First-principles data

Q: What does PBEsol give for Bi3As5Te6 (Pm) (+2% biaxial strain in the (001) plane)?
A: The strain energy is 5.573 meV atom⁻¹ and the average in-plane stress (tensile positive) is 1.569 GPa.

Task: estimate the PET-OMAD-S (machine-learned potential) result for In₂Al₅P₆As (R3m, No. 160) (ε_biax = +0.75% in the (11-20) plane).
Answer: strain energy 1.097 meV atom⁻¹ and average in-plane stress (tensile positive) 1.072 GPa

Task: estimate the PBEsol result for Cs2NbI6 (Fm-3m) (-1.2% biaxial strain in the (110) plane).
Answer: strain energy 0.943 meV atom⁻¹ and average in-plane stress (tensile positive) -0.313 GPa

Q: What does r²SCAN give for Zr₂PbP (P6₃/mmc, No. 194) (ε_biax = -1% in the (10-10) plane)?
A: The strain energy is 1.064 meV atom⁻¹ and the average in-plane stress (tensile positive) is -0.920 GPa.